trigonal Hf4Al2CN in P-3m1, (0001) in-plane biaxial strain of -2.4% by DFT-PBE → a-axis lattice constant 3.164 angstrom, lattice parameter c 14.56 angstrom, mass density 10.44 g/cm3, avg. NN distance rNN 2.417 angstrom, smallest first-neighbour distance of aluminum 2.958 angstrom, distance from aluminum to the furthest atom in its first coordination sphere 3.164 angstrom
Zr2Se3S, sheet by DFT-PBEsol → a-axis lattice constant 3.718 angstrom, unit-cell parameter b 6.423 angstrom, avg. NN distance rNN 2.608 angstrom, vertical distance between the top and bottom atoms 3.199 angstrom, smallest first-neighbour distance of zirconium 2.542 angstrom, distance from zirconium to the furthest atom in its first coordination sphere 2.691 angstrom
rhombohedral ordered KCl0.8I0.2 in R-3m, under 4 GPa pressure by DFT-PBEsol → a-axis lattice constant 4.294 angstrom, lattice parameter c 52.51 angstrom, mass density 2.759 g/cm3, avg. NN distance rNN 3.010 angstrom, smallest first-neighbour distance of potassium 2.981 angstrom, distance from potassium to the furthest atom in its first coordination sphere 3.263 angstrom
hexagonal Cr2MoN3 in P-62m, P-62m chemical order, 50% hetero-pairs by DFT-PBE → a-axis lattice constant 4.769 angstrom, lattice parameter c 2.687 angstrom, mass density 7.590 g/cm3, avg. NN distance rNN 2.071 angstrom